PBEsol gives rutile SnO2 (space group P42/mnm) (biaxial ε∥ = -1%, (001) plane) an energy difference ΔE with respect to the unstrained lattice of 2.494 meV/atom and a mean in-plane stress (negative in compression) of -2.974 GPa. PBE gives monoclinic Ag4CuInSn2 (space group Pm) (-3% (010) biaxial strain, out-of-plane dimension fixed) (remark: doubtful) an energy difference ΔE with respect to the unstrained lattice of 17.55 meV/atom. PBE gives TiPtSi (space group Pnma) (+1.2% biaxial strain in the (100) plane) an energy difference ΔE with respect to the unstrained lattice of 4.137 meV/atom and a mean in-plane stress (negative in compression) of 3.780 GPa. PBE predicts that orthorhombic ordered Hf0.25Ti0.25Zr0.5S2 (space group C222) (biaxial ε∥ = +1.5%, (100) plane) has an energy difference ΔE with respect to the unstrained lattice of 1.948 meV/atom and a mean in-plane stress (negative in compression) of 0.962 GPa. MEAM (force field) gives L10 NiCu (space group P4/mmm) (under uniaxial strain of +1% in the [110] direction, other dimensions fixed) an energy difference ΔE with respect to the unstrained lattice of 0.751 meV/atom and a uniaxial stress (+ tensile, − compressive) of 2.103 GPa. r²SCAN gives monoclinic RuNiSi2 (space group P21) (ε_[010] = +2%, uniaxial) an energy difference ΔE with respect to the unstrained lattice of 3.045 meV/atom and a uniaxial stress (+ tensile, − compressive) of 4.044 GPa. PET-MAD-S 1.6 (machine-learned potential) gives hexagonal Pt2Si3 (space group P63/mmc) (biaxial ε∥ = +1.6%, (0001) plane) an energy difference ΔE with respect to the unstrained lattice of 6.416 meV/atom and a mean in-plane stress (negative in compression) of 3.947 GPa. r²SCAN gives monoclinic ordered Sn0.25Ge0.75Te (space group C2/m) (under uniaxial strain of -3.6% in the [100] direction, other dimensions fixed) an energy difference ΔE with respect to the unstrained lattice of 10.56 meV/atom and a uniaxial stress (+ tensile, − compressive) of -3.291 GPa. MACE-MPA-0 (machine-learned potential) gives rock-salt TiC (space group Fm-3m) (-2% uniaxial strain along [001]) an energy difference ΔE with respect to the unstrained lattice of 7.769 meV/atom and a uniaxial stress (+ tensile, − compressive) of -12.63 GPa. r²SCAN predicts that trigonal Al3PAs2 (space group P3m1) (biaxial ε∥ = +1%, (0001) plane) has an energy difference ΔE with respect to the unstrained lattice of 2.407 meV/atom and a mean in-plane stress (negative in compression) of 1.761 GPa. Vashishta (force field) predicts that 4H-SiC (space group P63mc) (under uniaxial strain of +2.4% in the [1-100] direction, other dimensions fixed) has an energy difference ΔE with respect to the unstrained lattice of 7.106 meV/atom and a uniaxial stress (+ tensile, − compressive) of 8.886 GPa. revPBE predicts that BaCaNb2O6 (space group P4/mmm) (-3% biaxial strain in the (001) plane) has an energy difference ΔE with respect to the unstrained lattice of 28.78 meV/atom and a mean in-plane stress (negative in compression) of -12.23 GPa. PET-OMAD-S+D3(BJ) (machine-learned potential) predicts that Sb2As2Se3Te3 (space group Pm) (+2.4% uniaxial strain along [100], other dimensions held) has an energy difference ΔE with respect to the unstrained lattice of 2.590 meV/atom and a uniaxial stress (+ tensile, − compressive) of 1.300 GPa. PET-OMat-S (machine-learned potential) predicts that orthorhombic MnFe2CoNi8 (space group Pmm2) (biaxial ε∥ = +0.8%, (010) plane) has an energy difference ΔE with respect to the unstrained lattice of 1.000 meV/atom and a mean in-plane stress (negative in compression) of 1.784 GPa. PBE+D3(BJ) gives 1T-HfSe2 (space group P-3m1) (ε_[11-20] = -1%, uniaxial) an energy difference ΔE with respect to the unstrained lattice of 1.058 meV/atom and a uniaxial stress (+ tensile, − compressive) of -1.172 GPa. PBE gives tetragonal Fe2Pt2Co3 (space group I4/mmm) (biaxial ε∥ = +3%, (100) plane) (remark: doubtful) an energy difference ΔE with respect to the unstrained lattice of 24.44 meV/atom.